DFT results

crystal & symmetry & system & functional & remark & result \\
\hline
ordered Ba$_{0.25}$Ca$_{0.75}$O & C2/m, monoclinic & - & GGA-PBEsol & without LO-TO splitting & ω$_{max}$(Γ) 465 cm^-1 \\
BaEuTi$_2$O$_6$ (barium europium titanium oxide) & I-42m, tetragonal & - & MACE-MPA-0 (machine-learned potential) & - & volume 13 Å³/atom \\
TlMnF$_4$ (thallium manganese fluoride) & P-43m, cubic & - & GGA-PBEsol & - & ρ$_{calc}$ 4.389 g/cm^3; average nearest-neighbor distance 1.957 Å; unit-cell edge length a 5.025 Å; average of the 4 shortest interatomic distances from the Tl site 2.504 Å \\
spinel MgGa2O4 & Fd-3m & +4.5% biaxial strain in the (001) plane, other dimensions held & DFT-LDA & - & calculated bandgap 2.8 eV \\